Computed values

We ran r²SCAN on tantalum(III) nitride (P-6m2) (WC-type, (0001)[1-100] shear under a constant hydrostatic pressure of 4 GPa, other stress components relaxed, stress and strain relative to the hydrostatic state) and found that its d_min(Ta–N) at peak stress (neighbor pairs of the unstrained lattice) is 2.11 Å and its d_max(Ta–N) at peak stress over pairs that are neighbors at zero strain is 2.53 Å.